Simulation summary

Compound & Space group & Case & Functional & Result \\
\hline
CaH2Br2 & P-1 & - & DFT-r2SCAN & formation enthalpy -1.34 eV per atom \\
C6H4B2O4 & Pbca & - & DFT-HSE06 & theoretical Eg 4.80 eV \\
BaPt(SO4)2 & C2/m & - & r2SCAN + spin-orbit coupling & r2SCAN band gap with spin-orbit coupling 2.22 eV \\
Zn2Ag2MgBa & P-3m1 & - & DFT-r2SCAN & ε′(633 nm) -11; Im(ε) at 633 nm 13 \\
SrScO4B & Pnma & - & DFT-r2SCAN & bandgap pressure coefficient αP 28.6 meV/GPa; theoretical band gap volume deformation potential -3.37 eV; theoretical volume deformation potential of the minimum direct band gap -3.37 eV; bulk modulus B 118 GPa \\
Li2AgSbBr6 & R3 & 121Sb Mössbauer spectrum & r2SCAN+rVV10 & isomer shift (IS) at the Sb site relative to InSb -9.65 mm/s; eQV_zz(Sb) -0.04 mm/s; EFG tensor eigenvalue Vzz for Sb 0.088 ×10²¹ V/m²; η of the EFG at Sb 0.00 \\
Ta2CuSe6 & C2/m & - & r2SCAN+rVV10 & formation enthalpy -0.67 eV per atom \\
YPd4CuZn2 & R-3m & - & DFT-r2SCAN & n(Zn 3d) per atom summed over filled states 10; occupied Zn 3d band center relative to the Fermi level -7.34 eV \\
Pb4KCs3 & Cmcm & - & DFT-r2SCAN & n(Cs 5p) per atom summed over filled states 6.0; normalized first moment of the occupied Cs 5p projected density of states about the VBM -10.46 eV; n(K 3p) per atom summed over filled states 6.0; normalized first moment of the occupied K 3p projected density of states about the VBM -15.22 eV; n(Pb 6s) per atom summed over filled states 1.7; normalized first moment of the occupied Pb 6s projected density of states about the VBM -7.84 eV \\
K3TmP2O8 & P2_1/m & - & DFT-r2SCAN & elastic modulus c44 39.1 GPa; elastic modulus c55 34.6 GPa; elastic modulus c66 25.4 GPa; elastic modulus c15 2.3 GPa; elastic modulus c25 4.3 GPa; elastic modulus c35 6.2 GPa \\
Al9Pd2Mg & I4_1/amd & - & DFT-r2SCAN & plasma frequency 3.81 eV; root mean square (RMS) electron velocity on the Fermi surface 6.08 ×10⁵ m/s; bulk resistivity × electron mean free path 22.2 ×10⁻¹⁶ Ω m²; lowest plasma frequency ωp 3.53 eV; highest plasma frequency ωp in any direction 3.95 eV; ρλ along the most favorable axis 21.3 ×10⁻¹⁶ Ω m² \\
Nb2CrTe4 & C2/m & - & DFT-r2SCAN & theoretical Eg 0.00 eV \\